Calculated properties

Calculations on interstitial H in B-Ta2O5 (C2/c) with DD-RSH-CAM (remark: a lower state may be missing; a charge may not be stable; not checked against measurements) yield a zero-phonon transition energy for hole capture by the q = 0 defect of 5.02 eV, a d_FC (hole capture, initial charge state 0) of 0.85 eV, an average phonon energy for hole capture in charge state 0 of 93 meV, a lower bound on the HR factor for hole capture at charge 0 of 9.2, a crossing-point barrier for nonradiative multiphonon hole capture by the center in charge state 0 of 5.08 eV and an emission peak energy for radiative hole capture in charge state 0 of 4.17 eV.
With DD-RSH-CAM, we obtain for a Zn_Mo center in rhombohedral MoS2 a zero-phonon transition energy for hole capture by the q = -2 defect of 0.87 eV, a d_FC (hole capture, initial charge state -2) of 0.08 eV, an emission peak energy for radiative hole capture in charge state -2 of 0.79 eV and a luminescence band width at 300 K for capture of a hole by the defect with charge -2 of 0.15 eV.
With HSE06, we obtain for a Si_N center in ordered In0.125Al0.875N (Cm) (ordered-alloy cell, site 2a, Al coordination number 4, mean interatomic distance to these Al atoms 1.94 Å) (remark: not checked against measurements) a zero-phonon transition energy for hole capture by the q = -1 defect of 2.62 eV, a d_FC (hole capture, initial charge state -1) of 0.62 eV, an average phonon energy for hole capture in charge state -1 of 74 meV, a lower bound on the HR factor for hole capture at charge -1 of 8.4, a crossing-point barrier for nonradiative multiphonon hole capture by the center in charge state -1 of 1.62 eV and an emission peak energy for radiative hole capture in charge state -1 of 2.00 eV.
With HSE06, we obtain for Br on N's site in h-BN (P63/mmc) a no-phonon line energy for electron trapping by the defect in charge state +1 of 3.19 eV, a relaxation energy for electron capture in charge state +1 of 1.28 eV, an average phonon energy for electron capture in charge state +1 of 64 meV, a S (Huang–Rhys, lower bound) for e⁻ capture at q = +1 of 19.9, a classical activation energy for non-radiative electron capture by a centre of charge +1 of 0.71 eV and an E_em (radiative e⁻ capture, initial charge +1) of 1.90 eV.
Calculations on a Ni_i center in greenockite (CdS) with HSE06 (remark: a lower state may be missing; this method missed its lab check on levels) yield a no-phonon line energy for electron trapping by the defect in charge state +2 of 1.79 eV, a relaxation energy for electron capture in charge state +2 of 0.51 eV, an average phonon energy for electron capture in charge state +2 of 24 meV, a S (Huang–Rhys, lower bound) for e⁻ capture at q = +2 of 21.2, a classical activation energy for non-radiative electron capture by a centre of charge +2 of 0.81 eV and an E_em (radiative e⁻ capture, initial charge +2) of 1.29 eV.
Calculations on a Ti_Ge center in tetragonal GeO2 with HSE06 (remark: this method missed its lab check on levels) yield a zero-phonon transition energy for hole capture by the q = -1 defect of 3.58 eV, a d_FC (hole capture, initial charge state -1) of 0.87 eV, an average phonon energy for hole capture in charge state -1 of 89 meV, a lower bound on the HR factor for hole capture at charge -1 of 9.8, a crossing-point barrier for nonradiative multiphonon hole capture by the center in charge state -1 of 2.10 eV and an emission peak energy for radiative hole capture in charge state -1 of 2.71 eV.
Calculations on Ti on Al's site in Al7BN8 (Cm) (an ordered alloy, on the 4b site with 4 N neighbours at a mean 1.90 Å) with r2SCAN with HSE06 band edges (remark: this method missed its lab check on levels) yield a zero-phonon transition energy for hole capture by the q = 0 defect of 3.40 eV, a d_FC (hole capture, initial charge state 0) of 0.81 eV, an average phonon energy for hole capture in charge state 0 of 88 meV, a lower bound on the HR factor for hole capture at charge 0 of 9.2, a crossing-point barrier for nonradiative multiphonon hole capture by the center in charge state 0 of 2.07 eV and a luminescence band width at 300 K for capture of a hole by the defect with charge 0 of 0.65 eV.
Calculations on a B_N center in wurtzite GaN with HSE06 yield a zero-phonon transition energy for hole capture by the q = -1 defect of 1.74 eV, a d_FC (hole capture, initial charge state -1) of 0.55 eV, an average phonon energy for hole capture in charge state -1 of 56 meV, a lower bound on the HR factor for hole capture at charge -1 of 9.9, a crossing-point barrier for nonradiative multiphonon hole capture by the center in charge state -1 of 0.64 eV and an emission peak energy for radiative hole capture in charge state -1 of 1.18 eV.
With HSE06, we obtain for a Mo_i center in zinc-blende AlP (F-43m) (remark: a lower state may be missing; this method missed its lab check on levels) a zero-phonon transition energy for hole capture by the q = 0 defect of 1.23 eV, a d_FC (hole capture, initial charge state 0) of 0.19 eV, an average phonon energy for hole capture in charge state 0 of 46 meV, a lower bound on the HR factor for hole capture at charge 0 of 4.2, a crossing-point barrier for nonradiative multiphonon hole capture by the center in charge state 0 of 1.39 eV and an emission peak energy for radiative hole capture in charge state 0 of 1.04 eV.
With r2SCAN with HSE06 band edges, we obtain for an As_i center in ferroelectric TaLiO3 (R3c) (remark: a lower state may be missing; an unsure finite-size correction) a zero-phonon transition energy for hole capture by the q = +4 defect of 2.93 eV, a d_FC (hole capture, initial charge state +4) of 1.51 eV and a luminescence band width at 300 K for capture of a hole by the defect with charge +4 of 0.83 eV.
Calculations on an I_Se center in 2H-WSe2 with DD-RSH-CAM (remark: this method missed its lab check on levels) yield a zero-phonon transition energy for hole capture by the q = 0 defect of 1.22 eV, a d_FC (hole capture, initial charge state 0) of 0.07 eV, an emission peak energy for radiative hole capture in charge state 0 of 1.15 eV and a luminescence band width at 300 K for capture of a hole by the defect with charge 0 of 0.14 eV.
Calculations on a W_Zn center in zinc-blende ZnSe with HSE06 yield a no-phonon line energy for electron trapping by the defect in charge state +2 of 1.28 eV, a relaxation energy for electron capture in charge state +2 of 0.38 eV, an average phonon energy for electron capture in charge state +2 of 22 meV, a S (Huang–Rhys, lower bound) for e⁻ capture at q = +2 of 17.0, a classical activation energy for non-radiative electron capture by a centre of charge +2 of 0.55 eV and an E_em (radiative e⁻ capture, initial charge +2) of 0.91 eV.
Calculations on a C_i center in 2H-MoSe2 with r2SCAN+rVV10 with HSE06 band edges (remark: a lower state may be missing) yield a zero-phonon transition energy for hole capture by the q = -1 defect of 0.77 eV, a d_FC (hole capture, initial charge state -1) of 0.40 eV, an average phonon energy for hole capture in charge state -1 of 23 meV, a lower bound on the HR factor for hole capture at charge -1 of 17.1, a crossing-point barrier for nonradiative multiphonon hole capture by the center in charge state -1 of 0.09 eV and a luminescence band width at 300 K for capture of a hole by the defect with charge -1 of 0.35 eV.
Calculations on a Nb_Ge center in zinc-blende Ge0.5Si0.5 with DD-RSH-CAM (remark: a charge may not be stable) yield a no-phonon line energy for electron trapping by the defect in charge state 0 of 0.68 eV.
With DD-RSH-CAM, we obtain for a Co_Be center in wurtzite BeO (P63mc) (remark: this method missed its lab check on levels) a no-phonon line energy for electron trapping by the defect in charge state +1 of 8.42 eV, a relaxation energy for electron capture in charge state +1 of 1.21 eV, an average phonon energy for electron capture in charge state +1 of 113 meV, a S (Huang–Rhys, lower bound) for e⁻ capture at q = +1 of 10.7, a classical activation energy for non-radiative electron capture by a centre of charge +1 of 10.76 eV and an E_em (radiative e⁻ capture, initial charge +1) of 7.21 eV.
With r2SCAN+rVV10 with HSE06 band edges, we obtain for Fe on Al's site in AlSb (F-43m) (remark: this method missed its lab check on levels) a no-phonon line energy for electron trapping by the defect in charge state 0 of 0.98 eV, a relaxation energy for electron capture in charge state 0 of 0.10 eV and an emission linewidth at 300 K for electron capture by the 0 charge state of 0.17 eV.